DFT results

Compound & Space group & System & Theory & Volume [Å³/atom] \\
\hline
RhBiSe & #198 & at 10 gigapascals & DFT (r2SCAN) & 20 \\
Ni2PdInSn2 & Imma & - & DFT (r2SCAN) & 18 \\
ScTiIrGa & #99 & - & MACE-MPA-0 (machine-learned potential) & 17 \\
MgHfZnGa & Pmmm & +2.25% biaxial strain in the (010) plane & MACE-MPA-0 (machine-learned potential) & 18 \\
Co2NiCu3Sn6 & R-3 & at 12 GPa & hybrid DFT (HSE06) & 16 \\
Pb2Hg2ZnS5 & I-4m2 & - & WC & 28 \\
Mg2Hf2AsP3 & #6 & at 6 gigapascals & DFT (PBEsol) & 18 \\
Ga2AlBSb4 & #111 & - & DFT (PBEsol) & 26 \\